Q: What does HISS give for interstitial O in amorphous In-Ga-Zn oxide (In:Ga:Zn = 3:2:1) (at a site where it rests at charge 0 as a peroxide ion, with O bonded to Ga at 1.89 Å, Ga at 2.06 Å, and O bonded to Ga at 2.08 Å, In at 2.15 Å, In at 2.34 Å) (remark: a learned potential made the glass; not checked against measurements, and a related check on crystals missed; one site in one model)?
A: The (0/2-) thermodynamic transition level below the conduction band edge is 1.34 eV.

Task: estimate the HSE06 (relaxed in HSE06) result for oxygen interstitial (O_i) in low-density amorphous InGaZnO₄, density 5.53 g/cc (site hosting a peroxide anion at net defect charge 0, cation–O distances 1.94 Å (Ga) and 2.19 Å (In) for one atom, 2.02 Å (Ga) and 2.14 Å (In) for the other) (remark: a learned potential made the glass; not checked against measurements, and a related check on crystals missed; one site in one model).
Answer: (0/-) thermodynamic transition level below the conduction band edge 0.72 eV, (-/2-) thermodynamic transition level below the conduction band edge 1.55 eV, (0/2-) thermodynamic transition level above the valence band edge 1.35 eV, (0/-) thermodynamic transition level above the valence band edge 1.76 eV and (-/2-) thermodynamic transition level above the valence band edge 0.93 eV

Task: estimate the DD-PBE0 result for F on O's site in amorphous In-Ga-Zn oxide (In:Ga:Zn = 2:1:1) (at an O site originally bonded to Ga at 1.86 Å, Ga at 1.90 Å, In at 2.05 Å) (remark: a learned potential made the glass; not checked against measurements; one site in one model; one of its charges may have a lower form; includes a lasting rearrangement of the glass).
Answer: (+/-) thermodynamic transition level below the conduction band edge 0.07 eV

Task: estimate the r2SCAN result for a-Ga-Zn-O (Ga:Zn = 2:1) containing an O_i defect (at a site where it rests at charge 0 as a peroxide ion, with O bonded to Ga at 1.95 Å, Zn at 2.03 Å, Ga at 2.03 Å, and O bonded to Ga at 1.99 Å, Zn at 2.22 Å) (remark: a learned potential made the glass; not checked against measurements, and a related check on crystals missed; a single hole may be bound too weakly; one site in one model; a lower form of another sort isn't counted).
Answer: (0/-) thermodynamic transition level below the conduction band edge 1.03 eV and (0/-) thermodynamic transition level above the valence band edge 0.90 eV